Formula; System; Method; Remark; Result
beta-Si3N4; C_Si center, charge +1, spin 1/2, about Cs symmetry, nucleus: N with 3 Si at 1.73 Å, 2.8 Å from the atom with the most spin, mean of 2 alike; r2SCAN on HSE06 geometries; -; "¹⁴N quadrupole coupling constant e²qQ/h -2.22 MHz; spin density integrated over the atom's Voronoi cell 0.017 electrons"
subsurface C interstitial in Mo(110); 1.8 C atoms/nm², lowest-energy site 2.15–4.3 Å below the surface; r2SCAN+rVV10 on rescaled rev-vdW-DF2 geometries; the same calculation in rev-vdW-DF2 missed its lab check on pure metals; "absorption energy E_abs (C from gaseous CH4 minus 2 H2, negative values exothermic) 2.54 eV; energy relative to the adsorbed state C* 1.39 eV"
the gas-phase dissociation GaCl2(dmp) → GaCl(dmp) + Cl; dmp: 3-dimethylaminopropyl; B2GP-PLYP-D3(BJ)//ωB97X-D3(BJ); not checked against measurements; energy required to break the bond at T = 0 K 4.69 eV
gas-phase dissociative ionization e⁻ + HfCl4(NHMe2) → HfCl3(NHMe2) + Cl⁺ + 2 e⁻; -; B2GP-PLYP-D3(BJ)//ωB97X-D3(BJ); not checked against measurements; 0 K thermochemical threshold energy 18.07 eV